Simulation summary

Q: What does r²SCAN+U give for inverse spinel MnGa2O4 [P4122]?
A: The modulus of rigidity is 83 GPa and the tensile modulus is 218 GPa.

Task: estimate the HSE06 hybrid DFT result for Li4CdGe2Te3S4 [C2].
Answer: theoretical band gap 2.82 eV

Task: estimate the r2SCAN meta-GGA result for La4CrHfRu2O12 [P21/c].
Answer: mass density 7.69 g/cm3, energy relative to competing phases 89 meV per atom and cohesive energy 6.55 eV atom⁻¹

Q: What does r2SCAN meta-GGA give for a (011)-oriented Ag3CuS3 surface [P21/m]?
A: The surface energy γ is 0.22 J/m².

Q: What does r2SCAN meta-GGA give for Mn3Os2Si [Immm] (no spin)?
A: The volume per atom is 11.9 Å³/atom.

Q: What does a learned potential, harmonic, on a structure that the potential relaxed and DFT didn't give for (N2O)(PF5)7 [P3m1]?
A: The lowest zone-center optical phonon frequency (MLIP, imaginary shown as negative) is 25 cm⁻¹, the highest zone-centre mode wavenumber from an ML force field neglecting LO/TO splitting is 2284 cm⁻¹, the minimum phonon frequency over cell-doubling q-points with a machine-learned interatomic potential (negative values denote imaginary frequencies) is 13 cm⁻¹, the largest imaginary phonon frequency from a machine-learning potential (given as negative, 0 if none) is 0 cm⁻¹, the upper limit of the phonon spectrum predicted by an ML potential is 2294 cm⁻¹ and the average phonon frequency from a machine-learning interatomic potential is 446 cm⁻¹.

Q: What does r²SCAN+rVV10 give for Sr3Ta4O13 [P21]?
A: The magnetic moment is 0.00 Bohr magnetons per atom.

Q: What does r2SCAN meta-GGA give for NiPbBi2 [Pnma]?
A: The formation energy from the elements is -0.03 eV atom⁻¹.

Task: estimate the r2SCAN meta-GGA result for BaIrSi [Cmce].
Answer: modulus of rigidity 25 GPa and tensile modulus 68 GPa

Q: What does r2SCAN meta-GGA give for BaMgGe [P4/nmm]?
A: The modulus of rigidity is 25 GPa and the tensile modulus is 60 GPa.

Task: estimate the r²SCAN+rVV10 result for a (230)-oriented Cd4SeS3 surface [Pmn21].
Answer: surface energy γ 0.51 J/m²

Task: estimate the HSE06 hybrid DFT result for calciborite (CaB2O4) [Pccn].
Answer: theoretical smallest direct band-gap energy Eg,dir 7.93 eV

Task: estimate the r²SCAN+rVV10 result for rock-salt BaTe [Fm-3m].
Answer: formation energy from the elements -2.11 eV atom⁻¹
As measured, BaTe (Fm-3m) has a formation enthalpy of -269.6 kJ/mol.

Task: estimate the r2SCAN meta-GGA result for Ba3Tb4O9 [R32].
Answer: modulus of rigidity 49 GPa and tensile modulus 129 GPa

Task: estimate the r2SCAN meta-GGA result for ScAlHf2N2 [P63/mmc].
Answer: volume per atom 14.2 Å³/atom

Task: estimate the r2SCAN meta-GGA result for Sr4Nd4Ga3AlO16 [P1].
Answer: electron density-of-states effective mass 0.66 m0, hole DOS mass 2.77 m0, averaged hole mass from the r2SCAN meta-GGA 1.76 m0, minimum energy separation to the next conduction band for states near the CBM 0.33 eV, effective electron mass mn* in the direction of lowest mass 0.55 m0 and m*e along the heaviest axis 0.91 m0